DFT results

formula & symmetry & method & result & observed \\
\hline
Sc3NiGa3Ge2 & P-62m, #189 & r2SCAN & density ρ 6.03 g/cm3; energy above the lowest-energy combination of other phases -1 meV/atom; cohesion energy 4.39 eV atom⁻¹; total density of states (TDOS) at EF 0.48 per eV per atom & - \\
Ce2CuAs4 & I-4m2, #119 & PBE & density ρ 7.11 g/cm3; energy above the lowest-energy combination of other phases -1 meV/atom; cohesion energy 4.35 eV atom⁻¹; total density of states (TDOS) at EF 0.49 per eV per atom & - \\
CsFe2O4 & Cm & r2SCAN+U & density ρ 4.02 g/cm3; energy above the lowest-energy combination of other phases 105 meV/atom & - \\
RbAgO & I4/mmm, #139 & r2SCAN & density ρ 4.75 g/cm3; cohesion energy 3.01 eV atom⁻¹ & - \\
Rb3HgBr5 & I4/mcm, #140 & r2SCAN+rVV10 & density ρ 4.50 g/cm3; cohesion energy 2.70 eV atom⁻¹ & - \\
Si & Im-3m, #229 & r2SCAN & density ρ 1.86 g/cm3; energy above the lowest-energy combination of other phases 270 meV/atom & Si (cubic, Fd-3m): density 2.33 g/cm³ (298 K) \\
TlSbB2O6 & Ama2 & r2SCAN & density ρ 5.62 g/cm3; energy above the lowest-energy combination of other phases 14 meV/atom; cohesion energy 5.37 eV atom⁻¹ & - \\
RbI & F-43m, #216 & r2SCAN & density ρ 2.47 g/cm3; energy above the lowest-energy combination of other phases 137 meV/atom; cohesion energy 2.59 eV atom⁻¹ & RbI (Fm-3m): cohesive energy 2.67 eV per atom (heats of formation); RbI (cubic, Fm-3m): density 3.55 g/cm³ (298 K) \\
SrZn2As2 & P63/mmc, #194 & r2SCAN & density ρ 4.64 g/cm3; cohesion energy 2.73 eV atom⁻¹ & - \\
AgAuP3 & C2/m & r2SCAN+rVV10 & density ρ 6.88 g/cm3; cohesion energy 3.61 eV atom⁻¹ & - \\
MnNiCuAl & F-43m, #216 & r2SCAN & density ρ 6.84 g/cm3; energy above the lowest-energy combination of other phases 29 meV/atom; cohesion energy 4.19 eV atom⁻¹; total density of states (TDOS) at EF 0.43 per eV per atom & - \\
YCrO2S & Imma, #74 & r2SCAN & density ρ 4.93 g/cm3; energy above the lowest-energy combination of other phases 218 meV/atom; cohesion energy 5.78 eV atom⁻¹ & - \\